According to hybrid DFT (HSE06), In2Ti2O7 (C2/m, no. 12) (+2% biaxial strain in the (001) plane) has a lattice constant a of 6.600 Å, a lattice constant b of 9.263 Å, a lattice constant c of 5.111 Å, a calculated density of 4.748 g/cm^3, an average nearest-neighbor distance of 1.883 Å and a shortest Ti–neighbor distance in the first coordination shell of 1.801 Å.
According to DFT (LDA), CrF5 (C2/m) has a total magnetic moment per atom of 0.17 Bohr magnetons per atom.